Simulation summary

We ran r2SCAN on NbBa<sub>2</sub>N<sub>3</sub> in #15 and found that its mean on site force constant (Ba) is 85 N/m, its mean on site force constant (Nb) is 578 N/m and its mean on site force constant (N) is 184 N/m. When perovskite terbium chromite is calculated with r2SCAN+U, the mean on site force constant (Tb) is 230 N/m, the mean on site force constant (Cr) is 378 N/m and the mean on site force constant (O) is 210 N/m. When DyBi2O4Br in P4/mmm is calculated with r2SCAN, the mean on site force constant (Dy) is 188 N/m, the mean on site force constant (Bi) is 216 N/m, the mean on site force constant (O) is 157 N/m and the mean on site force constant (Br) is 36 N/m. We ran r2SCAN+rVV10 on CaB<sub>2</sub>N<sub>2</sub>H<sub>10</sub> (calcium amidoborane) in #5 and found that its mean on site force constant (Ca) is 104 N/m, its mean on site force constant (B) is 495 N/m, its mean on site force constant (N) is 684 N/m and its mean on site force constant (H) is 191 N/m. We ran r2SCAN on ordered SrCd<sub>0.5</sub>Zn<sub>0.5</sub>OS in #156 and found that its mean on site force constant (Sr) is 114 N/m, its mean on site force constant (Cd) is 121 N/m, its mean on site force constant (Zn) is 123 N/m, its mean on site force constant (O) is 146 N/m and its mean on site force constant (S) is 103 N/m. When ordered LaTe<sub>2</sub>Se<sub>0.5</sub>S<sub>0.5</sub> in #38 is calculated with r2SCAN+rVV10, the mean on site force constant (La) is 98 N/m, the mean on site force constant (Te) is 81 N/m, the mean on site force constant (Se) is 91 N/m and the mean on site force constant (S) is 69 N/m. We ran r2SCAN on K<sub>3</sub>B<sub>12</sub>H<sub>12</sub>Br in #166 and found that its mean on site force constant (K) is 16 N/m, its mean on site force constant (B) is 447 N/m, its mean on site force constant (H) is 153 N/m and its mean on site force constant (Br) is 26 N/m. We ran r2SCAN+rVV10 on CuLa<sub>3</sub>SiSe<sub>7</sub> in #173 and found that its mean on site force constant (La) is 108 N/m, its mean on site force constant (Cu) is 87 N/m, its mean on site force constant (Si) is 246 N/m and its mean on site force constant (Se) is 115 N/m. When LiCl·H<sub>2</sub>O in #63 is calculated with r2SCAN, the mean on site force constant (Li) is 41 N/m, the mean on site force constant (O) is 563 N/m, the mean on site force constant (H) is 266 N/m and the mean on site force constant (Cl) is 46 N/m. We ran r2SCAN on Hf<sub>3</sub>Sr<sub>2</sub>O<sub>8</sub> in #12 and found that its mean on site force constant (Sr) is 126 N/m, its mean on site force constant (Hf) is 388 N/m and its mean on site force constant (O) is 195 N/m. We ran r2SCAN on SrGe<sub>2</sub>P<sub>2</sub> in #105 and found that its mean on site force constant (Sr) is 43 N/m, its mean on site force constant (Ge) is 196 N/m and its mean on site force constant (P) is 135 N/m. When ordered MgSe<sub>0.5</sub>S<sub>0.5</sub> in #115 is calculated with r2SCAN, the mean on site force constant (Mg) is 104 N/m, the mean on site force constant (Se) is 118 N/m and the mean on site force constant (S) is 119 N/m. We ran r2SCAN on CaRu2As2 in I4/mmm and found that its mean on site force constant (Ca) is 52 N/m, its mean on site force constant (Ru) is 225 N/m and its mean on site force constant (As) is 202 N/m. When PtBa<sub>4</sub>O<sub>6</sub> in #167 is calculated with r2SCAN, the mean on site force constant (Ba) is 108 N/m, the mean on site force constant (Pt) is 527 N/m and the mean on site force constant (O) is 126 N/m. When double perovskite lanthanum zinc titanate is calculated with r2SCAN, the mean on site force constant (La) is 178 N/m, the mean on site force constant (Zn) is 135 N/m, the mean on site force constant (Ti) is 329 N/m and the mean on site force constant (O) is 159 N/m. We ran r2SCAN+rVV10 on ordered Hg<sub>0.5</sub>Zn<sub>0.5</sub>Te in #8 and found that its mean on site force constant (Hg) is 67 N/m, its mean on site force constant (Zn) is 82 N/m and its mean on site force constant (Te) is 114 N/m.